Task: estimate the MACE-MPA-0 (machine-learned potential) result for Ag1 Au1 Zn4 Zr2 (Amm2, no. 38) (remark: without LO-TO splitting).
Answer: top zone-centre optical mode 188 cm-1